According to finite-field PBEsol, those unreacted O-H bonds that were held in place (4 per cell) around the step O-HfI3* + H → O-HfI2* + HI (earlier: HfI4 binds at O-H and loses I as HI) on hydroxylated α-cristobalite SiO2(101) (single silanols, 4.9 OH/nm²) (1.6 nm² surface cell) (remark: not checked against measurements; the product may have lower forms; each bond is taken as a local mode) has a ΣI_IR of their stretches (after the step, E ∥ surface normal) of 32 km/mol.